DFT results

Formula; Space group; System; Method; Remark; Result; experimental value
Co4SnGe; Pmc21; -; DFT-PBEsol; -; "density of states within about 0.4 eV of the Fermi level 1.193 states/eV per atom; spin polarisation near the Fermi level -35.79 %; largest spin moment on one atom 0.816 μB"; -
Pt3Ni5 intermetallic; #160; FM; rMS-RPBEl; -; "density of states within about 0.4 eV of the Fermi level 0.907 states/eV per atom; spin polarisation near the Fermi level -56.28 %; largest spin moment on one atom 1.029 μB"; -
zirconium cobalt selenide (Zr4CoSe8); #12; -; DFT-r2SCAN; -; "density of states within about 0.4 eV of the Fermi level 0.316 states/eV per atom; spin polarisation near the Fermi level -5.67 %; largest spin moment on one atom 1.913 μB"; -
Nb4W2Si3Ge; #71; -; r2SCAN+SOC; -; density of states within about 0.4 eV of the Fermi level 0.553 states/eV per atom; -
TaW3Co8 intermetallic; #115; -; DFT (LDA); -; "density of states within about 0.4 eV of the Fermi level 1.673 states/eV per atom; largest spin moment on one atom 0.002 μB"; -
Ag2Sb2MnS6; #12; -; DFT-PBEsol; -; "density of states within about 0.4 eV of the Fermi level 0.338 states/eV per atom; spin polarisation near the Fermi level 41.25 %; largest spin moment on one atom 3.143 μB"; -
zirconium titanium antimonide (Zr3TiSb4); #187; 50% unlike-species pairs, P-6m2 ordering; DFT-PBEsol; -; "density of states within about 0.4 eV of the Fermi level 0.537 states/eV per atom; highest zone-centre vibration of the computed cell 251.3 cm⁻¹; energy relative to the P3m1 order 0.049 meV/atom"; -
RuRh2In3; I4/mmm; I4/mmm order with 67% unlike pairs; DFT-PBEsol; doubtful: the average over energy may be far from the value at the Fermi level itself, and can even change the other way; density of states within about 0.4 eV of the Fermi level 0.339 states/eV per atom; -
MgY2Zn2Cd2; P-1; P-1 order with 43% unlike pairs; DFT-PBEsol; -; "density of states within about 0.4 eV of the Fermi level 0.614 states/eV per atom; energy relative to the C2/m order 17.73 meV/atom"; -
strontium iron nitride (SrFeN2); #64; (100) biaxial strain, ε_∥ = +2.25%, ε_⊥ = 0; vdW-DF-cx; -; density of states within about 0.4 eV of the Fermi level 0.634 states/eV per atom; -
PdCuIn; P-6m2; on the lattice of AgCuIn; r2SCAN+rVV10; -; density of states within about 0.4 eV of the Fermi level 0.348 states/eV per atom; -
Au5Co; Cmmm; spins alternating (010) planes; DFT-PBEsol; -; "density of states within about 0.4 eV of the Fermi level 0.917 states/eV per atom; largest spin moment on one atom 1.803 μB; energy relative to the ferromagnetic start 53.09 meV per Co atom"; -
TiIr intermetallic; #51; -; rVV10; -; density of states within about 0.4 eV of the Fermi level 0.888 states/eV per atom; -
FePt3 intermetallic; #123; -; HISS; -; "density of states within about 0.4 eV of the Fermi level 0.426 states/eV per atom; spin polarisation near the Fermi level -3.65 %; largest spin moment on one atom 3.965 μB"; FePt3 (Cu3Au type, Pm-3m): ordered moment = 3.3 μB (for Fe, 0 K, saturation moment)
Be8Ta3Ti intermetallic; #69; -; DFT-r2SCAN; -; "density of states within about 0.4 eV of the Fermi level 0.343 states/eV per atom; shear modulus (Hill average) 148.3 GPa; Young's modulus (Hill average) 342.5 GPa; Poisson's ratio (Hill average) 0.155; longitudinal speed of sound in a polycrystal 6.710 km/s; transverse speed of sound in a polycrystal 4.287 km/s"; -
La6Bi3PSe2; #12; -; DFT-HSE06; -; density of states within about 0.4 eV of the Fermi level 0.305 states/eV per atom; -